At the r2SCAN meta-GGA level, Rh3B [Imm2] shows an unscreened Drude ħω_p of 5.24 eV, a smallest principal Drude plasma energy ħω_p of 4.18 eV, a lowest plasmon energy of 12.88 eV, a localised surface plasmon Q factor (−ε_1/ε_2) for 633 nm light of 0.45, a solar absorptivity of the opaque material of 27 % and a luminous transmittance of a 10 nm thick film of 16 %.

At the r²SCAN shifted to the HSE06 gap level, monoclinic K3Cr4O12(PO4) [Cc, No. 9] shows a photon energy at which the direct absorption coefficient reaches 1 μm⁻¹ of 4.39 eV, a computed absorption onset relative to the band gap of 0.01 eV, a photon energy at which the direct absorption coefficient reaches 10 μm⁻¹ of 4.55 eV, an optical absorption coefficient for vertical transitions at a wavelength of 589 nm of 0.00 per μm and an ideal solar conversion efficiency of a 0.5 micron thick PV cell without phonon-assisted absorption of 0.0 %.

According to r²SCAN+rVV10, orthorhombic CuC6N2H4SCl [Ima2, No. 46] has a number of electrons in occupied 3d states per Cu atom of 9.7, a barycentre of the filled part of the Cu 3d band referenced to the valence band edge E_v of -1.04 eV, a number of electrons in occupied 2p states per C atom of 2.7, a barycentre of the filled part of the C 2p band referenced to the valence band edge E_v of -5.94 eV, a number of electrons in occupied 2p states per N atom of 3.6 and a barycentre of the filled part of the N 2p band referenced to the valence band edge E_v of -6.13 eV.

At the r2SCAN meta-GGA level, rhombohedral DyMo6S8 [R-3, No. 148] shows an imaginary part of the interband dielectric function at 3 eV of 14 and an imaginary part of the interband dielectric function at 5 eV of 12.

According to HSE06 hybrid DFT, KSrY(BO3)2 [P21/m] has a computed lowest direct bandgap of 5.69 eV and a computed band gap including spin-orbit coupling of 5.69 eV.

At the r²SCAN+rVV10 level, monoclinic Sn6As2Te3S [C2/m, No. 12] shows an imaginary part of the interband dielectric function at 3 eV of 16 and an imaginary part of the interband dielectric function at 5 eV of 3.5.

According to r2SCAN meta-GGA, Mg4Pd2Ag3 [P-3m1] has a real part of the relative permittivity at 633 nm of -14 and a dielectric loss factor ε″ at 633 nm wavelength of 2.8.

According to r2SCAN meta-GGA, cubic CaLaCuGa [F-43m, No. 216] has an elastic modulus c11 of 71.9 GPa, an elastic modulus c12 of 40.1 GPa and an elastic modulus c44 of 32.8 GPa.

At the r2SCAN meta-GGA level, the 119Sn Mössbauer spectrum of PuSn3 [Pm-3m] shows a Sn quadrupole splitting of -1.49 mm/s and an EFG tensor eigenvalue V_zz for Sn of 18.0 ×10²¹ V/m².

According to r²SCAN+rVV10, triclinic C9H7N5 [P-1, No. 2] has an electron effective mass at 14° from [110] of 1.8 mₑ, an electron effective mass at 20° from the normal to the bc plane of 4.1 mₑ and an electron effective mass in a direction tilted 15 degrees from the perpendicular to the ab plane of 8.4 mₑ.

At the r2SCAN meta-GGA level, cubic Cu6IrO8Cl [Fm-3m, No. 225] shows an electron band mass of 3.70 mₑ.

According to r²SCAN+U+rVV10, triclinic FePtCl6·6H2O [P-1, No. 2] has a site-projected magnetic moment of Fe of 3.51 Bohr magnetons.